BEEF-vdW predicts that K$_2$CaSnS$_4$ in #10 has a transverse sound velocity v$_t$ of the polycrystalline aggregate of 2.869 km s⁻¹ and a θ$_D$ from elastic constants of 318.7 K.